{"formula": "rutile-type TiO2 with 4 Al and 4 Sb substituted on the Ti sublattice per 8-formula-unit cell", "case": "lowest arrangement found, stress-free, space group P-421m, the ideal rutile cell's axes a ≤ b, single domain at 0 K and fixed strain", "xc": "r²SCAN+rVV10 with PBEsol's Born charges and ε∞", "remark": "this method missed its lab check; undoped rutile TiO2 comes out much too soft", "average static dielectric constant": 10.6, "εs along a": 11.3, "static dielectric constant along b": 11.3, "static permittivity εc": 9.30}
{"formula": "polar orthorhombic (Pca21) Hf0.75Zr0.25O2 with La on 12.5% of the cation sites and compensating vacancies on 3.12% of the O sites", "case": "stress-free, one quasi-random Hf21Zr7La4O62 cell", "xc": "HSE06", "remark": "the polar phase is strongly distorted", "mean static k value at fixed strain": 24.9, "clamped static relative permittivity along a (long axis)": 22.0, "static relative permittivity εr along the b axis at constant strain": 24.6, "static k value along the polar c axis at fixed strain": 27.9}
{"formula": "rutile-type TiO2 with 2 In and 1 Mo substituted on the Ti sublattice per 8-formula-unit cell", "case": "lowest-energy configuration found, relaxed at zero stress, space group Imm2, ideal rutile axes a ≤ b, single domain, clamped, 0 K", "xc": "r²SCAN+rVV10 with PBEsol's Born charges and ε∞", "remark": "this method missed its lab check; the cell is polar, so this may be a frozen ferroelectric's response; undoped rutile TiO2 comes out much too soft", "average static dielectric constant": 55.5, "εs along a": 60.1, "static dielectric constant along b": 60.1, "static permittivity εc": 46.4}
{"formula": "Y,Ta-codoped polar orthorhombic Hf0.5Zr0.5O2 (Pca2₁) with 6.25% Y and 6.25% Ta on the cation sites", "case": "(001) layer biaxially strained by -2%, one Hf14Zr14Y2Ta2O64 quasirandom cell, no configurational averaging", "xc": "PBEsol", "remark": "not checked against measurements", "mean static k value at fixed strain": 23.1, "static dielectric constant normal to the film at fixed strain": 24.1, "orientationally averaged ε∞": 5.35, "clamped static relative permittivity along a (long axis)": 20.3, "static relative permittivity εr along the b axis at constant strain": 24.8, "static k value along the polar c axis at fixed strain": 24.1}
{"formula": "tetragonal (P42/nmc) HfO2 with Ca on 6.25% of the cation sites and compensating vacancies on 3.12% of the O sites", "case": "clamped to the polar phase's (001) plane at -2% biaxial strain, in its own lowest orientation, one quasi-random Hf30Ca2O62 cell", "xc": "r²SCAN", "remark": "the same calculation in r2SCAN+rVV10 missed its lab check; the tetragonal cell is distorted, and is tetragonal only on average", "mean static k value at fixed strain": 23.9, "static κ normal to the film at fixed strain, in-plane fourfold axis": 25.5, "lowest principal low-frequency permittivity at constant strain, electronic plus ionic": 21.4, "median principal value of the static relative permittivity tensor, constant strain": 24.7, "maximum principal static dielectric constant, strain-clamped": 25.6}
{"formula": "monoclinic (P21/c) ZrO2 with Al on 6.25% of the cation sites, Y on 6.25% of the cation sites and compensating vacancies on 3.12% of the O sites", "case": "stress-free, one quasi-random Zr28Al2Y2O62 cell", "xc": "HSE06", "mean static k value at fixed strain": 18.8, "lowest principal low-frequency permittivity at constant strain, electronic plus ionic": 16.6, "median principal value of the static relative permittivity tensor, constant strain": 19.3, "maximum principal static dielectric constant, strain-clamped": 20.4}
{"formula": "r-TiO2 (rutile phase)", "case": "(110) film strained 50% of the way to the lattice of MoO2, space group Imma, the ideal rutile cell's axes a ≤ b, single domain at 0 K and fixed strain", "xc": "LDA", "remark": "the same calculation in r2SCAN+rVV10 missed its lab check; undoped rutile TiO2 comes out much too soft", "average static dielectric constant": 117, "static εr perpendicular to the film surface": 89.5, "εs along a": 90.7, "static dielectric constant along b": 90.7, "static permittivity εc": 171}
{"formula": "P42/nmc tetragonal Hf0.5Zr0.5O2, Y on 6.25% of cation sites, compensating O vacancies on 1.56% of O sites", "case": "-3% biaxial strain relative to the polar phase's (001) plane, lowest-energy orientation for this phase, one Hf15Zr15Y2O63 SQS cell", "xc": "LDA", "remark": "the same calculation in r2SCAN+rVV10 missed its lab check", "mean static k value at fixed strain": 33.4, "static εr normal to the film (constant strain, C4 axis along the film normal)": 20.9, "lowest principal low-frequency permittivity at constant strain, electronic plus ionic": 20.9, "median principal value of the static relative permittivity tensor, constant strain": 36.8, "maximum principal static dielectric constant, strain-clamped": 42.5}